Computed values

* TiNiCuAl (F-43m), (110) surface, 10.4 Å film: MVS WF 4.39 eV
* tetragonal MoRh<sub>4</sub>Zr<sub>5</sub> (P4/mmm, #123): PBEsol+DMFT theoretical band gap E<sub>g</sub> 0.00 eV
* monoclinic IrRhW (P2<sub>1</sub>/m, #11), (010) facet, film 8.7 angstroms in thickness: GGA-PBEsol surface energy σ 2.91 J m-2
* monoclinic GaInTe<sub>3</sub> (C2, #5), (100) facet, film 12.8 angstroms in thickness: WC CBM depth below vacuum 4.46 eV